Calculated properties

compound, symmetry, case, method, remark, net magnetization [μB/atom]
TiW2Mo2C5, "P3m1, no. 156", -, OFR2, -, 0.1
D022 VPd3, -, "(001) biaxial strain, ε∥ = +2%, ε⊥ = 0", hybrid DFT (HSE06), "doubtful: the cells may be in different spin or electronic states, so their differences needn't come from the stated change", 0.7
CoIr7, "Fm-3m, no. 225", -, WC, -, 0.3
LaRuCo2, C2/m, -, HSE12, -, 1.1
corundum-type V2O3, "R-3c, no. 167", [0001] axis strained uniaxially by +2.4%, DFT-PBEsol, -, 0.4
CeAu2Mg, "Fm-3m, no. 225", -, DFT-PBEsol, -, 0.1
CoZn, "Pm-3m, no. 221", -, r²SCAN+SOC, doubtful, 0.5
Pt2NiGa, "P4/mmm, no. 123", -, HSE12s, "doubtful: the run may have ended in a false, metastable or unconverged electronic or spin state", 0.4